| compound | case | functional | remark | ¹⁷O C_Q [MHz] |
|---|---|---|---|---|
| amorphous InGaZnO4 of low density (5.24 g/cm³) | O atom (bonded to 1 In and 3 Zn; 3.75 Å from the defect) at an O vacancy (charge +2; the missing O was bonded to 1 In, 1 Ga and 1 Zn; nearest metals In at 2.6 Å, Zn at 2.9 Å and Zn at 3.4 Å) | LAK on r2SCAN geometries | such values missed their lab check; a learned potential made the glass; includes a lasting rearrangement of the glass | 1.95 |